{"formula": "MnP-type rhodium silicide", "case": "r2SCAN structure, axes b < a < c", "xc": "PBEsol + Boltzmann transport with a constant relaxation time", "remark": "the same calculation in r2SCAN missed its lab check on Hall coefficients for a constant mean free path; the mean Hall coefficient's sign depends on the scattering that is assumed; so anisotropic that a polycrystal's value can lie far from the mean", "weak-field ordinary Hall coefficient at 295 K with the magnetic field along the a axis [×10⁻¹⁰ m³/C]": 3.38, "ordinary low-field Hall coefficient RH for B ∥ b at 295 K (negative for electrons) [×10⁻¹⁰ m³/C]": -1.68, "ordinary Hall resistivity per unit field ρH/B at 295 K for weak B along c (negative for electron-like conduction) [×10⁻¹⁰ m³/C]": 4.00, "direction-averaged initial slope dρ_H/dB of the ordinary Hall resistivity at 295 K (negative if electron-like) [×10⁻¹⁰ m³/C]": 1.90}
{"formula": "interstitial H near the Si(111)/SiO2 interface", "case": "0.1 Å into the amorphous SiO2 from interface 2, bonded to 2 Si at charge +1, bonded to 1 Si at charge -1", "xc": "TASK", "remark": "one site in one model; a metastable level in HSE06; the same calculation in HSE06 missed its lab check", "trap energy ET − EV for the +1/0 transition, referenced to the Si valence band [eV]": 0.71, "trap energy ET − EV for the 0/-1 transition, referenced to the Si valence band [eV]": 0.61}
{"formula": "beta-silicon nitride", "case": "Va_N-Si_N pair, charge +2, C1 symmetry", "xc": "PBEsol at r2SCAN's lattice", "length of the defect's Si-N bond [Å]": 1.929}
{"formula": "m-HfO2(001)/a-SiO2 heterostructure", "case": "O atom (bonded to 1 H at 0.96 Å, 1 Si at 1.83 Å and 1 Hf at 2.19 Å; bonded to the added H; 0.7 Å into the amorphous SiO2 from the interface) at interstitial H (charge +1; 1.5 Å into the amorphous SiO2 from the interface) in a stack", "xc": "r2SCAN ΔSCF on HSE06 geometries", "remark": "atoms' shifts narrowly missed their lab check; one small model of the interface", "O 1s binding energy shift with respect to the same atom without the defect [eV]": 2.48}
{"formula": "electron-impact ion-pair formation from gas-phase SnF3(NH2) producing SnF3⁻ and NH2⁺", "xc": "CCSD(T)//ωB97X-D3(BJ)", "remark": "not checked against measurements", "thermochemical threshold Eth(0 K) [eV]": 10.17}
{"formula": "AlN(0001), with NH2 on three in four of the top Al atoms and NH3 on the rest", "case": "(cyclopentadienyl)trimethoxohafnium adsorbed, 1.00 nm² cell", "xc": "r2SCAN+rVV10", "remark": "the polar slab has an unscreened field", "dipole moment change per cell upon adsorption (positive end outward = positive) [e Å]": 0.23, "zero-point energy correction to the adsorption energy [eV]": 0.05, "harmonic-limit adsorption entropy at 250 °C, 1 bar [J/(mol K)]": -240}
{"formula": "amorphous Al2O3 with 7.2 OH/nm²", "case": "MoO2Cl2 adsorbed on a full inhibitor layer of pyridine (bound by pyridine → pyridine*; 0.9 per nm²), 1.11 nm² cell", "xc": "transition-state theory on rev-vdW-DF2//r2SCAN+rVV10", "remark": "not checked against measurements; one patch of a glass that a learned potential made; the slab has a lower form; with estimated vibrations", "Arrhenius E_des for intact molecular desorption at 400 °C [eV]": 1.33, "log10 of the molecular desorption rate constant in s⁻¹ at 250 °C": 4.4, "log10 of the molecular desorption rate constant in s⁻¹ at 400 °C": 7.3, "log10 of the molecular desorption rate constant in s⁻¹ at 550 °C": 9.1}
{"formula": "gas-phase dissociative ionization e⁻ + Hacac → CH3C(OH)CHCO⁺ + CH3 + 2 e⁻", "case": "parent molecule: acetylacetone (enol)", "xc": "B2GP-PLYP-D3(BJ)//ωB97X-D3(BJ)", "remark": "this method's mean absolute error is over its lab check's limit", "thermochemical threshold Eth(0 K) [eV]": 9.90}